amorphous InGaZnO4 of low density (5.53 g/cm³), Ga atom (bonded to 4 O at 1.81 to 1.86 Å), defect-free, quenched sample 7 | HSE06 on r2SCAN geometries (remark: such values missed their lab check; a learned potential made the glass) | ⁷¹Ga NMR quadrupolar coupling parameter C_Q 12.5 MHz